Computed values

We ran DFT-r2SCAN on Ag16Cu8SbO4(PO4)7 (P1) and found that its average volume per atom is 13.0 Å3/atom.

We ran r2SCAN+rVV10 on the (100) surface of Hg3ZnS4 (P-43m) and found that its CBM depth below vacuum (semi-local functional) is 5.24 eV and its ionization potential (semilocal DFT) is 5.64 eV.